Calculated properties

1. Rh(acac)3* on Rh(211) with 11.2 B* per nm², 1.78 nm² cell, acac: acetylacetonate: optB88-vdW//rev-vdW-DF2 (remark: the same calculation in rev-vdW-DF2 missed its lab check on clean surfaces; the surface itself rearranges; the clean surface was searched harder than the layer) adsorption energy penalty vs. the clean surface (positive = weaker binding) 0.26 eV
2. Ir(MeCp)(cod) adsorbed on Ir(111) precovered with 3.7 NH per nm², 1.61 nm² cell, cod: 1,5-cyclooctadiene: rev-vdW-DF2 (remark: this method missed its lab check on clean surfaces; the layer has a lower arrangement that the search missed; the search may have missed a lower arrangement of the layer; it binds differently on the clean surface) adsorption energy penalty vs. the clean surface (positive = weaker binding) 0.23 eV